* SnCuLa in P63/mmc, #194: r²SCAN plasma energy 2.0 eV, root mean square Fermi speed 0.49 ×10⁶ m/s, coupling weighted logarithmic mean phonon energy 11 meV, coupling weighted root mean square phonon energy 13 meV, lambda times mean square phonon energy 19 meV², phonon energy below which half of lambda lies 11 meV
* IrRuMg4Ge2 in P-6m2, #187: r²SCAN plasma energy 5.1 eV, root mean square Fermi speed 0.56 ×10⁶ m/s, coupling weighted logarithmic mean phonon energy 13 meV, coupling weighted root mean square phonon energy 18 meV, lambda times mean square phonon energy 180 meV², phonon energy below which half of lambda lies 11 meV